Simulation summary

When a (0001)-oriented surface of hexagonal-diamond germanium (hydrogen-terminated film, 16.7 Å thick) is calculated with PBE, the surface energy relative to the bulk and H2 molecules is 0.297 J/m².
When a (110)-oriented surface of α-tin (Fd$\bar{3}$m) (hydrogen-terminated film, 9.2 Å thick) is calculated with LDA, the surface energy relative to the bulk and H2 molecules is 0.339 J/m².
When a (10$\bar{1}$0)-oriented surface of wurtzite silicon carbide (hydrogen-terminated film, 8.0 Å thick) is calculated with PET-OMat-S (machine-learned potential), the surface energy relative to the bulk and H2 molecules is -0.156 J/m².
When a (11$\bar{2}$0)-oriented surface of Si$_3$Sn (P3m1) (hydrogen-terminated film, 4.1 Å thick) is calculated with PBE (remark: doubtful: the reference from which the result counts may be unsound), the surface energy relative to the bulk and H2 molecules is 0.129 J/m².